First-principles data

Crystal, Space group, System, Theory, Remark, EA [eV]
CsScCdBr6, P312, "(11-20) surface, 7.0 Å film", r2SCAN meta-GGA, -, 3.7
hexagonal CsScS₂(112̄0), P6₃/mmc, 9.6 Å thick film, r²SCAN+rVV10, -, 2.2
K2CdSbH, P21/m, "(010) surface, 9.6 Å film", rMS-RPBEl, -, 1.6
yttrium orthoaluminate (YAlO₃), -, "film, in (010) orientation,, thickness ≈ 11 Å, indices referred to the ordered cell, S substituted for the outermost O", HISS, -, 3.8
tetragonal Ca₂CuFeO₃S(100), P4/nmm, 9.4 Å thick film, HSE06 hybrid DFT, doubtful, 2.8
trigonal Hg₂ZnSe₃(112̄0), P3m1, 10.5 Å thick film, r2SCAN meta-GGA, -, 4.7
trigonal Ga₄NP₃(112̄0), P3m1, 9.2 Å thick film, GGA-PBEsol, -, 4.3
rhombohedral KRhSe₂(112̄0), R3m, 9.6 Å thick film, r2SCAN meta-GGA, -, 3.4
Cd2ZnS2Te, Cm, "(010) surface, 8.3 Å film", DFT-LDA, -, 4.3
tetragonal BeCd₃Te₄(100), I4̄2m, 12.5 Å thick film, HSE06 hybrid DFT, -, 4.5
monoclinic Cu₂Ge₃O₈(100), C2/m, 9.6 Å thick film, r²SCAN+D3(BJ)-ATM, not the ground state, 5.9
Cs2SnCl4Br2, I4/mmm, "(100) surface, 15.0 Å film", DFT-LDA, -, 4.8
orthorhombic ordered GaP₀.₄Sb₀.₆(010), Imm2, 10.3 Å thick film, HSE06 hybrid DFT, -, 4.1
HfW2O8, P-3m1, "sheet, 1 layer", r²SCAN+D3(BJ), -, 5.0
monoclinic lanthanum niobate (LaNbO₄), P2/c, "(010) face, 11.3 Å thick film", GGA-PBEsol, -, 3.4
rhombohedral Ga₃Al₂P₄Sb(112̄0), R3m, 3.9 Å thick film, HISS, -, 3.5
tetragonal yttrium tantalate (YTaO₄), I4₁md, "(110) face, 7.3 Å thick film", HSE06 hybrid DFT, -, 2.9
rhombohedral RbEuS₂(112̄0), R3̄m, 8.3 Å thick film, HSE06 hybrid DFT, -, 3.7
monoclinic Sb₂STe₂, P2/m, "atomically thin sheet, 1 monolayer", rev-vdW-DF2, -, 4.9
trigonal InZnVF₆(112̄0), P312, 10.7 Å thick film, HSE06 hybrid DFT, -, 3.7
Cs₂NaTiBr₆, -, "film, in (110) orientation,, ≈8 Å thick, Br → I substitution at the outermost Br sites", r2SCAN meta-GGA, -, 4.2
tetragonal RbLi₂F₃(100), I4/mmm, 5.8 Å thick film, r2SCAN meta-GGA, -, 0.6
vanadium diselenide (VSe₂), -, atomically thin sheet, EV93, -, 4.8
orthorhombic YWN₃(010), Ama2, 14.5 Å thick film, vdW-DF-C09, -, 3.2
ordered Ga₀.₅Al₀.₅N, -, "film, in (010) orientation,, ≈8 Å thick, Ga → In substitution at the outermost Ga sites", HSE06 hybrid DFT, -, 1.8
orthorhombic Al₂VO₅(001), Cmcm, 9.6 Å thick film, N12, -, 4.6
trigonal CsLiTeCl₆(112̄0), P312, 9.9 Å thick film, GGA-PBEsol, -, 5.0
monoclinic In₃Ga₂AsSb₄(010), Cm, 6.7 Å thick film, PBEsol+D3(BJ), -, 4.4
ScSe₂, -, "Y substituting for Sc in a sheet, 1 in every 12 substituted", GGA-PBEsol, -, 4.4
tetragonal ordered HgSe₀.₄Te₀.₆(100), I4̄m2, 9.0 Å thick film, GGA-PBEsol, -, 4.5
monoclinic Cd₆S₅Te(100), C2, 12.6 Å thick film, r2SCAN meta-GGA, -, 4.3
orthorhombic Cd₂HgSeTe₂(010), Cmc2₁, 7.8 Å thick film, r2SCAN meta-GGA, -, 4.1